Simulation summary

monoclinic Y<sub>2</sub>C<sub>3</sub>N<sub>6</sub> in C2/m, (001)-plane biaxial strain: -3% / HISS / cell volume per atom 12 Å³ per atom
trigonal Na<sub>2</sub>ThSb<sub>2</sub> (sodium thorium antimonide) in P-3m1 / mTASK (remark: doubtful) / orientationally averaged effective hole mass (harmonic average) 0.474 m₀